## wurtzite GaN with 16.7% Zn and 16.7% Zr on the cation sublattice, 0 GPa, one Ga₃₂Zn₈Zr₈N₄₈ quasirandom supercell, spatially uniform +P to −P switching through P6_3/mmc
DFT-LDA results
remark: not checked against measurements
polarisation switching barrier: 269.6 meV per formula unit
ΔE between final and initial polarization states, E_final − E_initial, with dopants kept on their original sites: -4.7 meV per formula unit
spontaneous polarization Ps (half the switched charge along c): 123.2 μC cm⁻²

## calcium-doped ZrO₂ in the polar Pca2_1 phase, Ca on 3.12% of cation sites with compensating V_O on 1.56% of O sites, (001) film, equibiaxial strain -2%, one SQS realization (Zr₃₁CaO₆₃), lowest unconstrained path found for polarization switching in 32 f.u.
DFT-LDA results
remark: not checked against measurements
polarisation switching barrier: 16.7 meV per formula unit

## titanium-doped wurtzite Al₀.₆₇Sc₀.₃₃N (12.5% of the cation sites) with 4.17% compensating cation vacancies, 0 GPa, one Al₂₄Sc₁₆Ti₆N₄₈ quasirandom supercell, spatially uniform +P to −P switching through P6_3/mmc
HSE06 on r²SCAN+rVV10 geometries results
remark: not checked against measurements
polarisation switching barrier: 16.3 meV per formula unit

## In-doped wurtzite AlN with In on 8.33% of cation sites, (0001) film, equibiaxial strain +1%, one SQS realization (Al₄₄In₄N₄₈), lowest unconstrained path found for polarization switching in 48 f.u.
DFT (r2SCAN) results
remark: not checked against measurements
polarisation switching barrier: 85.4 meV per formula unit

## polar orthorhombic (Pca21) ZrO2 with Ce on 6.25% of the cation sites, (111) film at -3% biaxial strain, one quasi-random Zr30Ce2O64 cell, uniform polarization reversal through the tetragonal structure
r²SCAN+rVV10 results
remark: not checked against measurements
polarisation switching barrier: 26.8 meV per formula unit
ΔE between final and initial polarization states, E_final − E_initial, with dopants kept on their original sites: 9.9 meV per formula unit
spontaneous polarization Ps (half the switched charge along c): 56.8 μC cm⁻²
out-of-plane spontaneous polarisation: 34.3 μC cm⁻²

## Ga/Ta co-substituted Pca2₁ ZrO₂ (Ga on 6.25% of cation sites, Ta on 6.25% of cation sites), stress-free, one Zr₂₈Ga₂Ta₂O₆₄ SQS, homogeneous ferroelectric reversal, oxygen shifting across the cation planes via the Pbcm phase
r²SCAN+rVV10 results
remark: not checked against measurements
polarisation switching barrier: 123.5 meV per formula unit
ΔE between final and initial polarization states, E_final − E_initial, with dopants kept on their original sites: 3.2 meV per formula unit
spontaneous polarization Ps (half the switched charge along c): 72.7 μC cm⁻²

## B-doped wurtzite Al₀.₆₇Sc₀.₃₃N with B on 8.33% of cation sites, 0 GPa, one Al₂₈Sc₁₆B₄N₄₈ quasirandom supercell, spatially uniform +P to −P switching through P6_3/mmc
DFT (PBEsol) results
remark: not checked against measurements
polarisation switching barrier: 93.5 meV per formula unit
ΔE between final and initial polarization states, E_final − E_initial, with dopants kept on their original sites: 19.4 meV per formula unit

## polar orthorhombic (Pca21) Hf0.5Zr0.5O2 with La on 12.5% of the cation sites, Ge on 6.25% of the cation sites and compensating vacancies on 3.12% of the O sites, stress-free, one quasi-random Hf13Zr13La4Ge2O62 cell, lowest unconstrained path found for polarization reversal in 32 formula units
DFT-LDA results
remark: not checked against measurements
polarisation switching barrier: 89.2 meV per formula unit

## wurtzite AlN with 12.5% Mg and 12.5% Hf on the cation sublattice, 0 GPa, one Al₃₆Mg₆Hf₆N₄₈ quasirandom supercell, spatially uniform +P to −P switching through P6_3/mmc
DFT (r2SCAN) results
remark: not checked against measurements
polarisation switching barrier: 125.4 meV per formula unit
ΔE between final and initial polarization states, E_final − E_initial, with dopants kept on their original sites: -6.3 meV per formula unit
spontaneous polarization Ps (half the switched charge along c): 119.0 μC cm⁻²

## polar Pca2₁ phase of HfO₂ with 6.25 cat.% Ti, (111) film, equibiaxial strain -1%, one SQS realization (Hf₃₀Ti₂O₆₄), lowest unconstrained path found for polarization switching in 32 f.u.
r²SCAN+rVV10 results
remark: not checked against measurements
polarisation switching barrier: 38.4 meV per formula unit

## hexagonal wurtzite Zn₀.₆₇Mg₀.₃₃O with 6.25% oxygen deficiency in the form of uncompensated vacancies, 0 GPa, one Zn₃₂Mg₁₆O₄₅ quasirandom supercell, spatially uniform +P to −P switching through P6_3/mmc
DFT-LDA results
remark: not checked against measurements
polarisation switching barrier: 66.9 meV per formula unit
ΔE between final and initial polarization states, E_final − E_initial, with dopants kept on their original sites: 0.4 meV per formula unit
spontaneous polarization Ps (half the switched charge along c): 86.0 μC cm⁻²

## magnesium-doped ZrO₂ in the polar Pca2_1 phase, Mg on 3.12% of cation sites with compensating V_O on 1.56% of O sites, biaxially strained (0%) (001) film, single Zr₃₁MgO₆₃ SQS, coherent polarization reversal through the tetragonal structure
DFT (r2SCAN) results
remark: not checked against measurements
polarisation switching barrier: 32.4 meV per formula unit
ΔE between final and initial polarization states, E_final − E_initial, with dopants kept on their original sites: 7.9 meV per formula unit
spontaneous polarization Ps (half the switched charge along c): 47.5 μC cm⁻²

## B-doped wurtzite Ga₀.₇₅Sc₀.₂₅N with B on 16.7% of cation sites, 0 GPa, one Ga₂₈Sc₁₂B₈N₄₈ quasirandom supercell, spatially uniform +P to −P switching through P6_3/mmc
HSE06 on r²SCAN+rVV10 geometries results
remark: not checked against measurements
polarisation switching barrier: 236.2 meV per formula unit

## wurtzite Al0.67Sc0.33N with Ca on 4.17% of the cation sites and Si on 4.17% of the cation sites, stress-free, one quasi-random Al28Sc16Si2Ca2N48 cell, uniform polarization reversal through the layered hexagonal structure
HSE06 on r²SCAN+rVV10 geometries results
remark: not checked against measurements
polarisation switching barrier: 93.8 meV per formula unit

## wurtzite GaN with 12.5% Sr and 12.5% Ti on the cation sublattice, 0 GPa, one Ga₃₆Sr₆Ti₆N₄₈ quasirandom supercell, spatially uniform +P to −P switching through P6_3/mmc
HSE06 on r²SCAN+rVV10 geometries results
remark: not checked against measurements
polarisation switching barrier: 359.0 meV per formula unit

## Sc-doped wurtzite GaN with Sc on 41.7% of cation sites, (0001) film, equibiaxial strain -3%, one SQS realization (Ga₂₈Sc₂₀N₄₈), lowest unconstrained path found for polarization switching in 48 f.u.
DFT-LDA results
remark: not checked against measurements
polarisation switching barrier: 85.0 meV per formula unit

## polar Pca2₁ phase of Hf₀.₅Zr₀.₅O₂ with 6.25 cat.% Ge, ε = -1% (biaxial), (001) film, Hf₁₅Zr₁₅Ge₂O₆₄ SQS supercell, uniform P reversal, spacer and polar layers trading places
DFT (r2SCAN) results
remark: not checked against measurements
polarisation switching barrier: 35.2 meV per formula unit
ΔE between final and initial polarization states, E_final − E_initial, with dopants kept on their original sites: 0.1 meV per formula unit
spontaneous polarization Ps (half the switched charge along c): 45.7 μC cm⁻²

## polar Pca2₁ phase of ZrO₂ with 3.12 cat.% Te, zero external stress, one special quasi-random Zr₃₁TeO₆₄ cell, domain-wall-free switching with interchange of the spacer and polar layers
DFT (r2SCAN) results
remark: not checked against measurements; another path to the same state is lower
polarisation switching barrier: 81.9 meV per formula unit

## Sc-doped wurtzite GaN with Sc on 16.7% of cation sites, (0001) film, -1% biaxial strain, Ga₄₀Sc₈N₄₈ SQS cell, homogeneous polarization switching via the h-BN-like structure
DFT-LDA results
remark: not checked against measurements
polarisation switching barrier: 504.1 meV per formula unit
ΔE between final and initial polarization states, E_final − E_initial, with dopants kept on their original sites: 0.4 meV per formula unit

## polar Pca2₁ phase of HfO₂ with 18.8 cat.% Ti, fully relaxed, one Hf₂₆Ti₆O₆₄ SQS, lowest unconstrained polarization switching pathway found for 32 f.u.
DFT (PBEsol) results
remark: not checked against measurements; the saddle is unconfirmed
polarisation switching barrier: 31.8 meV per formula unit

## polar orthorhombic (Pca21) HfO₂ with Al on 12.5% of the cation sites and compensating vacancies on 3.12% of the O sites, with the dopants filling adjacent cation planes in turn, normal to the polar phase's b axis, zero stress, Hf₂₈Al₄O₆₂ supercell, homogeneous switching via Pbcm with O atoms crossing the cation planes
HSE06 on r²SCAN+rVV10 geometries results
remark: not checked against measurements
polarisation switching barrier: 210.2 meV per formula unit

## wurtzite GaN with 12.5% Mg on the cation sublattice compensated by V_N on 4.17% of N sites, fully relaxed, one Ga₄₂Mg₆N₄₆ SQS, lowest unconstrained polarization switching pathway found for 48 f.u.
DFT (PBEsol) results
remark: not checked against measurements
polarisation switching barrier: 88.7 meV per formula unit

## Er-doped wurtzite AlN with Er on 16.7% of cation sites, 0 GPa, one Al₄₀Er₈N₄₈ quasirandom supercell, spatially uniform +P to −P switching through P6_3/mmc
DFT (r2SCAN) results
remark: not checked against measurements
polarisation switching barrier: 240.2 meV per formula unit
ΔE between final and initial polarization states, E_final − E_initial, with dopants kept on their original sites: 4.4 meV per formula unit
spontaneous polarization Ps (half the switched charge along c): 120.8 μC cm⁻²

## noncentrosymmetric orthorhombic Pca2₁ polymorph of HfO₂, (111) orientation, -3% biaxial strain, uniform P reversal, polar ↔ spacer layer exchange
DFT (r2SCAN) results
remark: not checked against measurements
polarisation switching barrier: 39.6 meV per formula unit
spontaneous polarization Ps (half the switched charge along c): 57.7 μC cm⁻²

## polar orthorhombic (Pca21) Hf0.75Zr0.25O2 with uncompensated vacancies on 4.69% of the O sites, stress-free, one quasi-random Hf24Zr8O61 cell, uniform polarization reversal with oxygen crossing the cation planes, through Pbcm
DFT (r2SCAN) results
remark: not checked against measurements
polarisation switching barrier: 151.3 meV per formula unit
ΔE between final and initial polarization states, E_final − E_initial, with dopants kept on their original sites: 11.6 meV per formula unit
spontaneous polarization Ps (half the switched charge along c): 67.4 μC cm⁻²

## w-AlN:Sc with Sc at 33.3% of cation sites, filling adjacent (0001) cation layers successively, zero stress, Al₃₂Sc₁₆N₄₈ supercell, lowest-energy unconstrained polarization switching path found for 48 formula units
DFT-LDA results
remark: not checked against measurements
polarisation switching barrier: 62.4 meV per formula unit

## Lu/Ta co-substituted Pca2₁ ZrO₂ (Lu on 3.12% of cation sites, Ta on 3.12% of cation sites), stress-free, one Zr₃₀LuTaO₆₄ SQS, homogeneous ferroelectric reversal, oxygen shifting across the cation planes via the Pbcm phase
HSE06 on r²SCAN+rVV10 geometries results
remark: not checked against measurements
polarisation switching barrier: 165.1 meV per formula unit

## polar orthorhombic (Pca21) Hf0.5Zr0.5O2 with Al on 3.12% of the cation sites and Ta on 3.12% of the cation sites, stress-free, one quasi-random Hf15Zr15AlTaO64 cell, lowest unconstrained path found for polarization reversal in 32 formula units
HSE06 on r²SCAN+rVV10 geometries results
remark: not checked against measurements
polarisation switching barrier: 38.6 meV per formula unit

## polar orthorhombic (space group No. 29) Hf₀.₅Zr₀.₅O₂ co-substituted with Al (6.25% of cation sites) and Ce (3.12% of cation sites) plus compensating O-site vacancies (1.56% of O sites), zero external stress, one special quasi-random Zr₁₅Hf₁₄Al₂CeO₆₃ cell, domain-wall-free switching with interchange of the spacer and polar layers
DFT (PBEsol) results
remark: not checked against measurements
polarisation switching barrier: 41.3 meV per formula unit
ΔE between final and initial polarization states, E_final − E_initial, with dopants kept on their original sites: 14.4 meV per formula unit
spontaneous polarization Ps (half the switched charge along c): 46.9 μC cm⁻²

## strontium-doped ZrO₂ in the polar Pca2_1 phase, Sr on 3.12% of cation sites with compensating V_O on 1.56% of O sites, biaxially strained (+1%) (111) film, single Zr₃₁SrO₆₃ SQS, coherent polarization reversal through the tetragonal structure
r²SCAN+rVV10 results
remark: not checked against measurements
polarisation switching barrier: 30.3 meV per formula unit
ΔE between final and initial polarization states, E_final − E_initial, with dopants kept on their original sites: 20.9 meV per formula unit
spontaneous polarization Ps (half the switched charge along c): 45.6 μC cm⁻²
out-of-plane spontaneous polarisation: 26.2 μC cm⁻²

## wurtzite GaN with 8.33% Ca and 8.33% Si on the cation sublattice, fully relaxed, one Ga₄₀Ca₄Si₄N₄₈ SQS, lowest unconstrained polarization switching pathway found for 48 f.u.
DFT (r2SCAN) results
remark: not checked against measurements
polarisation switching barrier: 91.3 meV per formula unit

## gadolinium-doped Hf₀.₅Zr₀.₅O₂ in the polar Pca2_1 phase, Gd on 6.25% of cation sites with compensating V_O on 1.56% of O sites, (111) film, equibiaxial strain -2%, one SQS realization (Hf₁₅Zr₁₅Gd₂O₆₃), lowest unconstrained path found for polarization switching in 32 f.u.
r²SCAN+rVV10 results
remark: not checked against measurements
polarisation switching barrier: 32.6 meV per formula unit